Task: estimate the hybrid DFT (HSE06) result for the V_Te (q = 0) defect (site 5 of 7) in ordered ZnS0.125Te0.875 [R3m] (cell size N_atoms = 48) (remark: doubtful: the cells may differ in a second way, such as a distortion that only some of them made, so their differences needn't come from the stated change).
Answer: mean outward shift of the defect site's first shell of neighbours -0.364 Å and largest shift of a host atom 0.855 Å

Task: estimate the DFT (LDA) result for K2CdSnS4(100) surface [C2] (7.1 Å slab).
Answer: ionization energy 5.59 eV

Task: estimate the SevenNet-0 (machine-learned potential) result for the V_Pd (q = 0) defect (11-fold site) in CoPd5As [P4/mmm] (vs. pure elements, 28 atoms/cell).
Answer: defect formation energy 1.30 eV

Task: estimate the DFT (r2SCAN) result for Sn substituting for Sb in In3AlP2Sb2 [Cmm2] (1 in 8).
Answer: substitution energy 1.13 eV

Task: estimate the r2SCAN+D3(BJ)-ATM result for F substituting for O (site 2 of 2) in a sheet of ScOI (1 in 8).
Answer: work function 3.56 eV

Task: estimate the DFT (LDA) result for Y2CuAs2 [P6_3/mmc] (remark: doubtful: it includes the strain energy of another functional's geometry).
Answer: energy of formation -1.26 eV/atom

Q: What does DFT (LDA) give for a (10-10)-cut slab of Mg6MnGa2 (thickness ≈ 14 Å, indices referred to the ordered cell, In substituted for the outermost Ga)?
A: The density of states within about 0.2 eV of the Fermi level is 0.613 states/eV per atom, the spin polarisation near the Fermi level is -37.16 % and the largest spin moment on one atom is 3.800 μB.

Q: What does HSE12s give for FeIr5(010) surface [Cm] (6.8 Å slab) (remark: doubtful: it includes the strain energy of another functional's geometry)?
A: The surface energy is 2.93 J/m2.

Q: What does HSE12 give for Al2SiS [I-42d]?
A: The calculated band gap is 1.96 eV.

Q: What does r2SCAN+SOC give for Ti5Rh4Pt(101) surface [P4/mmm] (8.6 Å slab) (remark: doubtful: it includes the strain energy of another functional's geometry)?
A: The surface energy is 2.29 J/m2.

Task: estimate the PET-OMAD-S (machine-learned potential) result for the Li_Mg defect in Mg2Pt9Ag [P4/mmm] (1/4 substitution).
Answer: substitution energy 0.80 eV

Task: estimate the hybrid DFT (HSE06) result for Ba2PtSi(11-20) surface [R3m] (8.6 Å slab).
Answer: calculated band gap 0.00 eV

Q: What does WC give for the (11-20) surface of MnPbTeO6 [P312] (10.2 Å film) (remark: not the ground state; doubtful: it includes the strain energy of another functional's geometry)?
A: The surface energy is 1.16 J/m2.

Q: What does r2SCAN+D3(BJ) give for the B_Ge defect in argutite (GeO2) (doped with 6.25% boron)?
A: The net spin moment of the cell is 0.995 μB and the largest spin moment on one atom is 0.237 μB.

Q: What does DFT (LDA) give for the V_Sn (q = 0) defect (site 2 of 3) in ordered Sn0.5Ge0.5 [P2_1] (24-atom simulation cell, Sn-rich chemical potentials) (remark: doubtful: it includes the strain energy of another functional's geometry)?
A: The defect formation energy is 1.93 eV.

Task: estimate the DFT-PBEsol result for the V_Zn (q = 0) defect in Sc4IrPt2Zn [R-3m] (cell size N_atoms = 32).
Answer: density of states within about 0.4 eV of the Fermi level 0.568 states/eV per atom

Task: estimate the optPBE-vdW result for L12 TaRh3(111) surface (13.3 Å slab).
Answer: density of states within about 0.2 eV of the Fermi level 0.810 states/eV per atom

Task: estimate the DFT (r2SCAN) result for VWPd4(101) surface [P4/mmm] (10.6 Å slab) (remark: doubtful).
Answer: net moment 0.01 μB/atom

Q: What does SG4 give for Ca3NiIn3Ge2(10-10) surface [P-62m] (6.3 Å slab)?
A: The work function is 3.39 eV.

Task: estimate the DFT-PBEsol result for the V_Zr (q = 0) defect in Zr2PtPdAl2 [P-6m2] (vs. pure elements, 36 atoms/cell).
Answer: defect formation energy 2.08 eV

Q: What does DFT-PBEsol give for Ca2ZnCdAsP [Pm]?
A: The volume is 22.9 Å³/atom.

Task: estimate the PBEsol+D3(BJ) result for LaInOSe2(100) surface [P4/nmm] (4.1 Å slab).
Answer: ionization energy 5.15 eV

Task: estimate the DFT-PBEsol result for the H_i (q = 0) defect in SrNiSi2 [R3m] (cell size N_atoms = 32).
Answer: density of states within about 0.4 eV of the Fermi level 0.322 states/eV per atom

Task: estimate the DFT (r2SCAN) result for the Au_Mo defect in β-MoB [Cmcm] (doped with 7.14% gold).
Answer: lattice constant a 3.177 Å, lattice constant b 8.510 Å, lattice constant c 3.082 Å, mean distance from the doped site to its 7 nearest neighbours 2.428 Å and change in volume per atom 1.130 %

Task: estimate the DD-PBE0 result for Sb substituting for Ca in CaB4O7 [Pmn21] (1 in 4).
Answer: calculated widest gap near the Fermi level 3.671 eV, calculated gap between filled and empty levels 2.926 eV, net spin moment of the cell 1 μB and largest spin moment on one atom 0.265 μB

Task: estimate the hybrid DFT (HSE06) result for SrCaAg(110) surface [C2/m] (16.1 Å slab).
Answer: calculated band gap 0.00 eV

Q: What does r2SCAN+rVV10 give for the V_Mo (q = 0) defect in ZrMoSeTe3 [P3m1] (vs. pure elements, 24 atoms/cell)?
A: The defect formation energy is 3.28 eV.

Task: estimate the DFT-PBEsol result for ZnCo5Al3Si6 [P31m] (dopants far apart) (remark: doubtful).
Answer: interaction energy of the pair (negative for attraction) 0.446 eV

Q: What does hybrid DFT (HSE06) give for Mg2Ga [P6_3/mmc]?
A: The density of states within about 0.2 eV of the Fermi level is 0.340 states/eV per atom.

Q: What does DFT-PBEsol give for Na2LiWO3F3 [R3]?
A: The volume is 12.5 Å³/atom.

Task: estimate the DFT (r2SCAN) result for the (11-20) surface of Pt2CuIn4 [R-3m] (10.7 Å film).
Answer: surface energy 0.94 J/m2

Q: What does hybrid DFT (HSE06) give for CsRbPdSe2 [Imm2]?
A: The energy of formation is -1.03 eV/atom.